DFT results

(100)-oriented Al₅P₂As₃ surface (I4̄m2), 7.9 Å thick layer by PBEsol -> ionization potential 5.49 eV
CSi₃ (P4̄m2), neutral Si monovacancy (VSi) (next to 4 Si), supercell size: 32 atoms by PBEsol -> density of states within about 0.4 eV of the Fermi energy 0.116 states/eV per atom
RbAgF₃ (I4/mcm) by r2SCAN -> computed bandgap 0.00 eV
WHfO4 (Pmmm) by PET-MAD-S 1.6 (machine-learned potential) -> isotropic shear modulus μ (Hill approximation) 86.29 GPa, modulus of elasticity (Hill average) 232.0 GPa, maximum zone-centre phonon frequency ω_max of the modelled cell 786.9 1/cm, polycrystalline Poisson's ratio ν (Hill average) 0.344, polycrystalline longitudinal sound velocity 6.053 km/s, transverse wave speed c_T in a polycrystalline solid 2.951 km/s
TaNbAsP (Imm2) by PBEsol -> a 3.360 Å, unit-cell parameter b 3.388 Å, c-axis length 11.46 Å, theoretical density 9.665 g/cm^3, mean nearest-neighbour distance 2.539 Å, shortest nearest-neighbor distance 2.511 Å
(100)-oriented Ga₃P₂As surface (I4̄m2), 7.7 Å thick layer by PW91 -> ionization potential 5.10 eV
Y₂TeO₆ (R3̄) by MACE-MPA-0 (machine-learned potential) -> formation energy per atom -2.60 eV atom⁻¹
SnGeSb₂Te₃Se₂ (Cm) by PBE -> formation energy per atom -0.16 eV atom⁻¹